(11-20) CoAl3 surface (No. 166), 8.4 Å thick; PET-OMat-S (machine-learned potential); surface energy: 1.3 J/m²
(11-20) WC-type WN surface, 5.7 Å thick; DFT-PBEsol; surface energy: 2.0 J/m²
ZrTa2Si6 (C222), (001) surface, 20.1 Å film; DFT (r2SCAN) (remark: doubtful: it includes the strain energy of another functional's geometry); surface energy: 2.5 J/m²
(110) ordered Ge0.5Si0.5O2 surface (No. 20), 5.0 Å thick; DFT-PBE (remark: doubtful: it includes the strain energy of another functional's geometry); surface energy: 0.6 J/m²
chalcopyrite CuGaSe2 (I-42d), (110) surface, 5.9 Å film; DFT (LDA) (remark: doubtful: it includes the strain energy of another functional's geometry); surface energy: 0.5 J/m²
(110) Cr3MnGaAl surface (No. 99), 6.1 Å thick; PET-OMat-S (machine-learned potential); surface energy: 2.0 J/m²
lautite (CuAsS), (001) slab, 8.0 Å thick; DFT-PBEsol; surface energy: 1.1 J/m²
rock-salt BaS (Fm-3m), (110) surface, 13.3 Å film; SevenNet-l3i5 (machine-learned potential); surface energy: 0.6 J/m²
(100) ordered Sn0.5Si0.5O2 surface (No. 31), 8.9 Å thick; DFT (LDA); surface energy: 1.7 J/m²
Al2S3 (R-3c), (10-10) surface, 7.0 Å film; DFT-PBEsol; surface energy: 0.6 J/m²
(11-20) ordered InP0.5Sb0.5 surface (No. 160), 4.4 Å thick; DFT-PBEsol; surface energy: 0.4 J/m²
fluorite-type Al2Cu (Fm-3m), (110) surface, 8.1 Å film; DFT-PBEsol; surface energy: 1.5 J/m²
(11-20) InAl2N2P surface (No. 156), 3.5 Å thick; PET-MAD-S 1.6 (machine-learned potential); surface energy: 0.7 J/m²
(001) eta-AuSn4 surface (No. 68), 13.1 Å thick; DFT (r2SCAN) (remark: doubtful: it includes the strain energy of another functional's geometry); surface energy: 0.5 J/m²
(11-20) MgSnN2 surface (No. 160), 6.8 Å thick; PET-OMAD-S (machine-learned potential); surface energy: 1.4 J/m²
(010) In3PSb2 surface (No. 44), 20.1 Å thick; revPBE+D3(BJ) (remark: doubtful: it includes the strain energy of another functional's geometry); surface energy: 0.6 J/m²
Ta3Ge5Si (C2), (001) surface, 20.1 Å film; PET-OMat-S (machine-learned potential); surface energy: 1.4 J/m²
(10-10) CsNiCl3-type CsCdBr3 surface, 6.6 Å thick; DFT-PBEsol; surface energy: 0.1 J/m²
(10-10) Na2Pt surface (No. 194), 4.2 Å thick; PET-OMat-S (machine-learned potential); surface energy: 0.4 J/m²
(11-20) Ga3AsSb2 surface (No. 156), 4.3 Å thick; r²SCAN+D4 (remark: doubtful: it includes the strain energy of another functional's geometry); surface energy: 0.5 J/m²
KAgSiO3 (C2/c), (001) surface, 7.5 Å film; DFT (r2SCAN); surface energy: 0.3 J/m²
rock-salt InN (Fm-3m), (001) surface, 18.6 Å film; PET-OMat-S (machine-learned potential); surface energy: 0.7 J/m²
NbPS (Immm), (001) surface, 17.9 Å film; LDA (VWN) (remark: doubtful: it includes the strain energy of another functional's geometry); surface energy: 1.6 J/m²
(11-20) CsRbSnF6 surface (No. 156), 12.4 Å thick; PET-MAD-S 1.6+D3(BJ) (machine-learned potential); surface energy: 0.4 J/m²